First-principles data

Crystal; Space group; Functional; Result
Ta3Sb; Pm-3n; r²SCAN; "√⟨u²⟩ per Cartesian component for Ta at 298 K 0.057 angstrom; √⟨u²⟩ per Cartesian component for Sb at 298 K 0.061 angstrom"
Ca2NiCoSi4O12; C2; r2SCAN+U; "√⟨u²⟩ per Cartesian component for Ca at 298 K 0.085 angstrom; √⟨u²⟩ per Cartesian component for Ni at 298 K 0.067 angstrom; √⟨u²⟩ per Cartesian component for Co at 298 K 0.069 angstrom; √⟨u²⟩ per Cartesian component for Si at 298 K 0.062 angstrom; √⟨u²⟩ per Cartesian component for O at 298 K 0.079 angstrom"
Bi3Te2S; P-3m1, no. 164; r2SCAN+rVV10; "√⟨u²⟩ per Cartesian component for Bi at 298 K 0.126 angstrom; √⟨u²⟩ per Cartesian component for Te at 298 K 0.105 angstrom; √⟨u²⟩ per Cartesian component for S at 298 K 0.115 angstrom"
hP12-WB2; P63/mmc; r²SCAN; "√⟨u²⟩ per Cartesian component for W at 298 K 0.043 angstrom; √⟨u²⟩ per Cartesian component for B at 298 K 0.058 angstrom"
HfCr2; Fd-3m; r²SCAN; "√⟨u²⟩ per Cartesian component for Hf at 298 K 0.066 angstrom; √⟨u²⟩ per Cartesian component for Cr at 298 K 0.068 angstrom"
CH5B9Br5Cs; P4/nmm, no. 129; r2SCAN+rVV10; "√⟨u²⟩ per Cartesian component for Cs at 298 K 0.213 angstrom; √⟨u²⟩ per Cartesian component for B at 298 K 0.154 angstrom; √⟨u²⟩ per Cartesian component for C at 298 K 0.170 angstrom; √⟨u²⟩ per Cartesian component for H at 298 K 0.223 angstrom; √⟨u²⟩ per Cartesian component for Br at 298 K 0.187 angstrom"
Hg2Rh; P4/mmm, no. 123; r²SCAN; "√⟨u²⟩ per Cartesian component for Rh at 298 K 0.080 angstrom; √⟨u²⟩ per Cartesian component for Hg at 298 K 0.106 angstrom"
WCrBa2O6; I4/mmm, no. 139; r2SCAN+U; "√⟨u²⟩ per Cartesian component for Ba at 298 K 0.082 angstrom; √⟨u²⟩ per Cartesian component for Cr at 298 K 0.072 angstrom; √⟨u²⟩ per Cartesian component for W at 298 K 0.057 angstrom; √⟨u²⟩ per Cartesian component for O at 298 K 0.092 angstrom"